Computed values

tetragonal PbTiO3, P incorporated on the Ti sublattice / HSE06 / d_min(P–O), q = +1: 1.53 Å / magnitude of the P displacement from its lattice site for defect charge +1: 0.49 Å / d_min(P–O), q = 0: 1.53 Å / magnitude of the P displacement from its lattice site for defect charge 0: 0.49 Å / d_min(P–O), q = -1: 1.57 Å / magnitude of the P displacement from its lattice site for defect charge -1: 0.44 Å
an N dangling bond (backed by two Si) near the interface of SiO2 on Si3N4, 6.0 Å into the amorphous Si3N4 from interface 2 / TASK (remark: one site in one model; the same calculation in HSE06 missed its lab check) / effective correlation energy U_eff at charge state 0: 1.52 eV